Simulation summary

We ran HSE06 on N at an interstitial site in monoclinic O2Zr (space group P21/c, no. 14) (charge -2, spin 1/2, about C1 symmetry, nucleus: Zr with 7 O at 2.10 to 2.44 Å and 1 N at 2.17 Å, 2.17 Å from the atom with the most spin) (remark: this charge is never the stable one; the isotropic part is numerically unsure by about 3 MHz; the isotropic part lacks core polarization) and found that its ⁹¹Zr isotropic hyperfine coupling constant is 7.21 MHz. When Li incorporated on the Si sublattice in β-CSi (neutral, 3 unpaired electrons, 1e20 defects/cm³) is calculated with r2SCAN + T-matrix and Boltzmann transport (remark: this method missed its lab check; leaves out scattering by the defect's spin or reorientation; the change in the bonds probably reaches beyond the atoms calculated), the mean defect-induced phonon scattering rate at 2 THz is 0.45 ns⁻¹, the mean defect-induced phonon scattering rate at 3 THz is 2.5 ns⁻¹, the mean defect-induced phonon scattering rate at 4 THz is 9.1 ns⁻¹, the mean defect-induced phonon scattering rate at 6 THz is 98 ns⁻¹, the mean defect-induced phonon scattering rate at 8 THz is 170 ns⁻¹ and the mean defect-induced phonon scattering rate at 12 THz is 91 ns⁻¹. We ran HSE06 at r2SCAN's lattice on a complex of Zr incorporated on the Hf sublattice and C incorporated on the O sublattice in monoclinic HfO2 (charge +4, at a 3-fold site of O, C1 symmetry) and found that its interatomic distance d_C–O from the defect C, averaged over 2 adjacent O atoms is 1.303 Å. We ran HISS on F at an interstitial site in amorphous InGaZnO4 formed by cooling at 3 K/ps (at a site where it rests at charge -1 as a fluoride ion, with F bonded to Ga at 2.00 Å, Ga at 2.05 Å, Fermi level at the conduction band minimum, against ½F2) (remark: a learned potential made the glass; not checked against measurements; one site in one model) and found that its ΔE_f (charge -1) is -3.46 eV. When La incorporated on the Ga sublattice in monoclinic Ga2O3 (octahedral Ga site, neutral, 1e20 defects/cm³, 300 K, relaxation-time approximation) is calculated with PBEsol (partly with r2SCAN force constants) + T-matrix and Boltzmann transport (remark: the same calculation in r2SCAN missed its lab check), the phonon frequency at 50% thermal conductivity accumulation is 2.3 THz and the phonon mean free path at 50% cumulative thermal conductivity is 33 nm. We ran spin-polarized r2SCAN+rVV10 on geometries relaxed without spin on a shorted metal-ferroelectric-metal structure of Pca2_1 Hf0.5Zr0.5O2(001) with O-terminated IrO2(100) as top and bottom electrodes (8 cation planes thick, ordered alloy, rutile IrO2 strained to fit the film, abrupt single-domain model, polarization counted from cubic fluorite, polarized from bottom to top, with one O moved from the film's outermost layer into the electrode at the bottom interface, one per 79 Å², neutral cell) (remark: not checked against measurements; the defect is spread over several sites; an unfinished lab check has two electrodes in the wrong order; the film became distorted at an interface) and found that its energy to transfer that O atom into the electrode is 5.29 eV. When the reaction N(CH3)3* → CH3N(CH2)CH3* + H* on Al/Rh-terminated RhAl(110) is calculated with optB88-vdW//rev-vdW-DF2 (remark: not checked against measurements), the reaction energy at infinite separation of the adsorbed species is 0.11 eV. We ran r2SCAN+rVV10 on Ta(NtBu)(NEt2)3 adsorbed on Si(100)-(2×1), with one Cl on each dimer atom (coverage 0.42 per nm², intact) (remark: the gap nearly closes, so it's sensitive to the cell and method) and found that its substrate deformation energy E_def,sub is 0.01 eV, its adsorbate contribution to the deformation energy is 0.05 eV, its interaction energy of adsorbate and substrate frozen in their adsorbed geometries is -0.78 eV and its ΔE_c,nl on adsorption (nonlocal dispersion term) is -0.62 eV.